Computed values

When the gas-phase dissociative electron attachment e⁻ + CuCp(OH) → CuCp + OH⁻ is calculated with r²SCAN-D4//ωB97X-D3(BJ) (remark: not checked against measurements; the double hybrid and the other functionals disagree), the Eth (thermochemical, 0 K) is 1.81 eV.
When 2H-WS2 (P63/mmc) with Br on 2.08% of the S sites (7.7×10²⁰ cm⁻³) (bulk layered crystal, periodic array of neutral dopants, at the undoped r2SCAN+rVV10 lattice, no spin-orbit coupling) is calculated with LAK on r²SCAN+rVV10 geometries (remark: not checked against measurements; its carriers are neither clearly free nor bound), the Br-projected weight of the conduction-band edge is 1.8 % and the exchange splitting of the conduction band minimum (minority minus majority spin) is 0.047 eV.
When La,Nb-codoped polar orthorhombic HfO2 (Pca2₁) with 6.25% La and 6.25% Nb on the cation sites (stress-free, single Hf28La2Nb2O64 special quasirandom structure, lowest-barrier path found without constraints for polarization reversal in 32 formula units) is calculated with LDA (remark: not checked against measurements), the energy barrier to polarisation reversal, ΔEb is 40.9 meV per formula unit.
When the reaction B (adatom) + Si (top layer) → B (top layer) + Si (adatom) (an adatom's exchange into the top layer) on clean Si0.75Ge0.25(001)-(2×1) strained to Si (−1.0%) (surface supercell of 2.36 nm²) is calculated with r²SCAN+rVV10 (remark: one random arrangement of the alloy), the E_ZPE(TS) − E_ZPE(initial state) is -0.03 eV and the ZPE contribution to the reaction energy ΔE is -0.01 eV.
When Al-site C (C_Al) in sapphire (Al2O3) (charge +2, spin 1/2, about C1 symmetry, nucleus: Al with 5 O at 1.80 to 1.93 Å, 1.88 Å from the atom with the most spin) is calculated with HSE06, the quadrupole coupling constant CQ(²⁷Al) is 5.63 MHz, the asymmetry parameter of the electric-field-gradient (EFG) tensor is 0.83, the ∫(ρ↑ − ρ↓) dV over the atom's Voronoi cell is -0.004 electrons, the atomic s spin population ρs (PAW sphere) is -0.002 electrons and the Np↑ − Np↓ in the atom's PAW sphere is -0.004 electrons.
When an intermediate in the gas-phase exchange of ligands between AlCl3 and AlH(CH3)2 to give AlHCl2 and Al(CH3)2Cl (spin singlet, original and newly formed bonds coexisting) is calculated with ωB97X-D3(BJ), the S_rel (298 K, 1 bar, separated reactants as zero) is -167.2 J/(mol K), the internuclear distance R(Al–Al) of the extra bond between the two reacting species is 2.78 Å, the aluminum–aluminum Mayer bond order for the additional bond joining the two reactants is 0.20 and the Hirshfeld charge of the first reactant fragment is -0.06 e.
We ran RPBE//rev-vdW-DF2 on the formation of acac* and O* from CH3C(O)2CHC(CH3)O* on the (111) surface of Mo (acac: acetylacetonate) and found that its intrinsic activation energy of the surface step, from the adsorbed reactant is 0.67 eV.
When tetragonal HfO2 (P42/nmc) (coherent with the (101) plane of the polar phase at -1% biaxial strain, in its own most stable orientation) is calculated with r²SCAN+rVV10 (remark: this method missed its lab check), the energy relative to the polar orthorhombic Pca2_1 film is 85.2 meV per formula unit.
We ran RPBE//rev-vdW-DF2 on Al(C2H5)Cl2_ads → Al(C2H5)Cl_ads + Cl_ads on aluminum-terminated Al3Ta(110) (remark: this method puts whole depositions too far uphill) and found that its ΔE_rxn (species adsorbed separately) is 0.35 eV.
When an O atom (bonded to 3 In; 3.22 Å from the defect) at interstitial H (charge +1; as a hydroxyl; nearest metals Zn at 2.3 Å, In at 2.6 Å, In at 2.7 Å, In at 2.8 Å and In at 2.8 Å) in amorphous In-Zn oxide (In:Zn = 2:1) is calculated with r²SCAN (remark: such values missed their lab check; a learned potential made the glass), the C_Q (e²qQ/h) of ¹⁷O is -4.19 MHz and the EFG tensor asymmetry is 0.64.
We ran optB88-vdW//rev-vdW-DF2 on BCl3 adsorbed on Ni(111) (remark: the same calculation in rev-vdW-DF2 missed its lab check on binding energies) and found that its free energy of adsorption with harmonic vibrational contributions at 200 °C and 10 Pa is 0.11 eV, its free energy of adsorption with harmonic vibrational contributions at 300 °C and 10 Pa is 0.35 eV and its free energy of adsorption with harmonic vibrational contributions at 400 °C and 10 Pa is 0.59 eV.
We ran RPBE//r²SCAN+rVV10 on the reaction SiH2(g) + H* → SiH3* (insertion in a surface bond) at a surface Si atom on H-terminated Si(001)-(2×1) with one subsurface C atom directly below the reaction site (surface supercell of 2.36 nm²) (remark: not checked against measurements; a structure isn't fully relaxed) and found that its E(product) − E(separated reactants) is -2.33 eV.
We ran a collision-limit estimate on ωB97M-V//PBE0-D3(BJ) on the gas-phase reaction NbCl5(PMe3) → NbCl5 + PMe3 (remark: not checked against measurements) and found that its log10(k∞,max/s⁻¹) at 200 °C is 4.1, its log10(k∞,max/s⁻¹) at 300 °C is 6.5 and its log10(k∞,max/s⁻¹) at 400 °C is 8.2.
We ran transition-state theory on r²SCAN+rVV10 on AsH3 adsorbed on amorphous Si3N4 surface with 4.3 NH2 nm⁻² and 4.3 NH nm⁻² (supercell area of 1.16 nm²) (remark: not checked against measurements; one patch of a glass that a learned potential made; the slab has a lower form) and found that its Arrhenius E_des for intact molecular desorption at 250 °C is 0.28 eV, its log10(A_des / s⁻¹) for molecular desorption at 250 °C is 14.9, its log10 of the molecular desorption rate constant in s⁻¹ at 150 °C is 11.6, its log10 of the molecular desorption rate constant in s⁻¹ at 250 °C is 12.2, its log10 of the molecular desorption rate constant in s⁻¹ at 350 °C is 12.6 and its log10 of the molecular desorption rate constant in s⁻¹ at 450 °C is 12.9.
When the gas-phase reaction WF6 + cyclo[OSiH2OSiH2] → W(OSiH2OSiH2F)F5 (second reactant: a molecular model of a siloxane ring of two Si; surface modeled: silica) is calculated with PBE0-D3(BJ)//ωB97X-D3(BJ) (remark: not checked against measurements), the activation enthalpy at 298 K relative to the separated reactants on the singlet surface is 0.7 kJ/mol.
When the reaction AlH2(CF3)(g) → AlH(CF3)(g) + H(g) is calculated with ωB97M-V//ωB97X-D3(BJ) (remark: not checked against measurements), the energy required to break the bond at T = 0 K is 3.63 eV.